HSE06 gives the (110) surface of MgTiIrGa in F-43m (6.6 Å film) a WF of 4.0 eV.
vdW-DF-cx gives the (100) surface of MgHf2Ni2 in P4/mbm (3.6 Å film) a WF of 3.7 eV.
GGA-PBEsol predicts that the (110) surface plane of ordered Ta0.375Nb0.625 in P4/mmm, tetragonal (4.6-Å-thick slab) has a WF of 4.5 eV.
r²SCAN predicts that the (010) surface plane of Au2ZnAl2 in Pmmn, orthorhombic (8.7-Å-thick slab) has a WF of 4.5 eV.
r²SCAN predicts that the (100) surface plane of MoRh2Cu in I4/mmm, tetragonal (5.8-Å-thick slab) has a WF of 4.8 eV.
GGA-PBEsol predicts that the (110) surface plane of Y5PdCu4 in P4/mmm, tetragonal (4.9-Å-thick slab) has a WF of 3.1 eV.
GGA-PBEsol predicts that the (110) surface plane of AgZn2Ga in P4/mmm, tetragonal (9.6-Å-thick slab) (remark: doubtful) has a WF of 4.3 eV.
GGA-PBEsol predicts that the (010) surface plane of Ca2Pd2Ge in C2/c, monoclinic (11.2-Å-thick slab) has a WF of 3.4 eV.
v2-sregTM gives a (110) thin film of MgY2Au (thickness ≈ 8 Å) a WF of 3.7 eV.
MVS gives the (111) surface plane of L12 CrPt3 (8.9-Å-thick slab) (remark: doubtful) a WF of 4.9 eV.
HSE06 gives the (010) surface plane of Hf2Zr2NbN5 in Imm2, orthorhombic (9.0-Å-thick slab) a WF of 2.1 eV.
vdW-DF gives the (0001) surface of Ir2Rh in P-3m1 (19.8 Å film) a WF of 5.1 eV.
r²SCAN predicts that the (100) surface plane of HfTiNi2Si2 in Pmn21, orthorhombic (7.4-Å-thick slab) has a WF of 4.4 eV.
r2SCAN+rVV10 gives the (110) surface plane of CaYS2 in P4/mmm, tetragonal (11.0-Å-thick slab) (remark: doubtful) a WF of 2.0 eV.
BEEF-vdW predicts that the (010) surface plane of orthorhombic cobalt diselenide in Pnnm, orthorhombic (14.3-Å-thick slab) has a WF of 5.4 eV.
vdW-DF-cx gives the (110) surface plane of Y2Ni3 in Cmce, orthorhombic (8.8-Å-thick slab) a WF of 3.5 eV.
r²SCAN predicts that the (10-10) surface of In5Sn in R32 (4.9 Å film) has a WF of 4.2 eV.
GGA-PBEsol gives a (11-20) thin film of Pd2AsTe (thickness ≈ 8 Å) a WF of 4.8 eV.
LDA predicts that the (101) surface plane of MgSc5Ir4 in P4/mmm, tetragonal (12.3-Å-thick slab) has a WF of 3.3 eV.
GGA-PBEsol predicts that the (001) surface plane of ZrPtSi2 in Cmcm, orthorhombic (5.9-Å-thick slab) has a WF of 4.4 eV.
r²SCAN gives the (100) surface plane of CaAgCuSi2 in I-4m2, tetragonal (6.2-Å-thick slab) a WF of 4.1 eV.
GGA-PBEsol gives the (101) surface plane of Sc5Cu4Al in P4/mmm, tetragonal (12.6-Å-thick slab) a WF of 3.7 eV.
LDA gives the (010) surface plane of Y2ScAu in Imm2, orthorhombic (12.7-Å-thick slab) a WF of 3.5 eV.
r²SCAN predicts that the (110) surface plane of AuCu in Pm-3m, cubic (8.6-Å-thick slab) has a WF of 4.9 eV.